Calculated properties

With GGA-PBEsol, we obtain for N5P3Pt4 (R3) a shear modulus (VRH average) of 129.4 GPa, an E_Hill of 326.4 GPa, a frequency of the highest optical mode at Γ in the computed cell of 849.3 cm^-1, a mixing energy relative to PtN2 and PtP2 in the Pa-3 structure of 26.43 meV/atom, a Poisson's ratio (Voigt–Reuss–Hill average) of 0.261 and a polycrystalline longitudinal sound velocity of 5.944 km/s.
Calculations on S3Se2Sn3Te (R3) with PET-OMAD-S+D3(BJ) (machine-learned potential) (remark: doubtful: it relaxed to a cell whose proportions differ from the given one's by over 8%) yield a shear modulus (VRH average) of 19.80 GPa, an E_Hill of 51.82 GPa, a C11 of 107.0 GPa, a C12 of 40.06 GPa, a C13 of 32.93 GPa and a C33 of 39.48 GPa.
Calculations on AuInAg2 (P4/mmm) with PET-OMat-S (machine-learned potential) yield a shear modulus (VRH average) of 11.72 GPa, an E_Hill of 33.32 GPa, a C11 of 87.64 GPa, a C12 of 60.35 GPa, a C13 of 67.61 GPa and a C33 of 71.24 GPa.
Calculations on AgInGeTeS3 (P1) with GGA-PBEsol yield a shear modulus (VRH average) of 14.23 GPa, an E_Hill of 37.19 GPa, a frequency of the highest optical mode at Γ in the computed cell of 364.3 cm^-1, a mixing energy relative to AgInGeS4 and AgInGeTe4 in the I-4 structure of 10.60 meV/atom, a Poisson's ratio (Voigt–Reuss–Hill average) of 0.306 and a polycrystalline longitudinal sound velocity of 3.286 km/s.
With MACE-MPA-0+D3(BJ) (machine-learned potential), we obtain for In4S3Se (Cm) a shear modulus (VRH average) of 20.83 GPa, an E_Hill of 52.33 GPa and a Poisson's ratio (Voigt–Reuss–Hill average) of 0.256.
Calculations on Ba2O6PSb (Fm-3m) with SevenNet-l3i5+D3(BJ) (machine-learned potential) yield a shear modulus (VRH average) of 56.24 GPa, an E_Hill of 148.2 GPa, a Poisson's ratio (Voigt–Reuss–Hill average) of 0.318, a polycrystalline longitudinal sound velocity of 5.664 km/s, a polycrystalline transverse sound velocity of 2.925 km/s and a Debye characteristic temperature from elastic data of 412.3 K.
Calculations on beryllium zinc sulfide (Be2Zn3S5) (R3m) with PET-MAD-S 1.6 (machine-learned potential) yield a shear modulus (VRH average) of 42.77 GPa, an E_Hill of 109.3 GPa, a C11 of 137.9 GPa, a C12 of 57.55 GPa, a C13 of 43.40 GPa and a C33 of 177.4 GPa.
Calculations on yttrium lutetium vanadium oxide (YLuV2O8) (I-4) with SevenNet-0 (machine-learned potential) yield a shear modulus (VRH average) of 52.66 GPa, an E_Hill of 140.7 GPa, a C11 of 232.1 GPa, a C12 of 115.0 GPa, a C13 of 98.60 GPa and a C33 of 203.2 GPa.
With SevenNet-l3i5 (machine-learned potential), we obtain for O8P2SnSr (P-3) a shear modulus (VRH average) of 25.03 GPa, an E_Hill of 63.65 GPa, a Poisson's ratio (Voigt–Reuss–Hill average) of 0.271, a polycrystalline longitudinal sound velocity of 4.418 km/s, a polycrystalline transverse sound velocity of 2.475 km/s and a Debye characteristic temperature from elastic data of 345.1 K.
With SevenNet-l3i5 (machine-learned potential), we obtain for BaO6SnTe (P-6c2) a shear modulus (VRH average) of 34.34 GPa, an E_Hill of 90.18 GPa, a C11 of 173.6 GPa, a C12 of 91.69 GPa, a C13 of 39.10 GPa and a C33 of 94.27 GPa.
Calculations on BiLu2O8Sb (C2) with SevenNet-l3i5 (machine-learned potential) yield a shear modulus (VRH average) of 60.35 GPa, an E_Hill of 157.1 GPa, a frequency of the highest optical mode at Γ in the computed cell of 672.4 cm^-1, a mixing energy relative to LuBiO4 and LuSbO4 in the C2/c structure of 10.69 meV/atom, a Poisson's ratio (Voigt–Reuss–Hill average) of 0.302 and a polycrystalline longitudinal sound velocity of 4.893 km/s.
Calculations on Cl6GeKTl (F-43m) with LDA+SOC yield a shear modulus (VRH average) of 12.91 GPa, an E_Hill of 33.25 GPa, a C11 of 37.00 GPa, a C12 of 20.60 GPa and a C44 of 17.50 GPa.
Calculations on F2O3Sr4 (C2/m) with PET-OMAD-S (machine-learned potential) yield a shear modulus (VRH average) of 31.43 GPa, an E_Hill of 81.23 GPa, a Poisson's ratio (Voigt–Reuss–Hill average) of 0.292, a polycrystalline longitudinal sound velocity of 4.967 km/s, a polycrystalline transverse sound velocity of 2.692 km/s and a Debye characteristic temperature from elastic data of 337.7 K.
With PET-OMat-S (machine-learned potential), we obtain for the Ba-Cu-Zn compound Ba2CuZn (R3m) a shear modulus (VRH average) of 4.64 GPa, an E_Hill of 11.77 GPa, a C11 of 35.76 GPa, a C12 of 16.02 GPa, a C13 of 0.91 GPa and a C33 of 5.02 GPa.
Calculations on Hg2S2Se2Ti (Fmm2) with PET-OMat-S (machine-learned potential) yield a shear modulus (VRH average) of 10.55 GPa, an E_Hill of 27.29 GPa, a Poisson's ratio (Voigt–Reuss–Hill average) of 0.293, a polycrystalline longitudinal sound velocity of 2.537 km/s, a polycrystalline transverse sound velocity of 1.372 km/s and a Debye characteristic temperature from elastic data of 149.4 K.
With PET-OMat-S (machine-learned potential), we obtain for TaWMo2C4 (P3m1) a shear modulus (VRH average) of 214.2 GPa, an E_Hill of 530.0 GPa, a C11 of 599.4 GPa, a C12 of 185.5 GPa, a C13 of 174.3 GPa and a C33 of 778.1 GPa.